DFT results

| compound | space group | case | method | result |
|---|---|---|---|---|
| ZnO (zinc monoxide) | - | Ir_Zn | hybrid DFT (HSE06) | distance from the Ir atom to its nearest neighbour, O (charge 0) 2.02 Å; displacement of the Ir atom from the lattice site (charge 0) 0.39 Å |
| ZrO2 | P42/nmc | Ir on Zr's site | DFT (r2SCAN) | distance from the Ir atom to its nearest neighbour, O (charge -3) 2.01 Å; displacement of the Ir atom from the lattice site (charge -3) 1.23 Å |
| ZrSiO4 | I41/amd | Ir on Zr's site | DD-RSH-CAM | distance from the Ir atom to its nearest neighbour, O (charge +2) 1.92 Å; displacement of the Ir atom from the lattice site (charge +2) 0.24 Å; distance from the Ir atom to its nearest neighbour, O (charge +1) 2.00 Å; displacement of the Ir atom from the lattice site (charge +1) 0.24 Å; distance from the Ir atom to its nearest neighbour, O (charge 0) 1.95 Å; displacement of the Ir atom from the lattice site (charge 0) 0.50 Å |
| alpha-quartz silicon(IV) oxide | P3₂21, trigonal | Ir_Si | hybrid DFT (HSE06) | distance from the Ir atom to its nearest neighbour, O (charge -4) 2.09 Å; displacement of the Ir atom from the lattice site (charge -4) 1.13 Å |